When Al substituting for Mn in a sheet of CaMnCl4 (1 in 6) is calculated with r2SCAN, the net spin moment of the cell is 24 μB and the largest spin moment on one atom is 4.544 μB.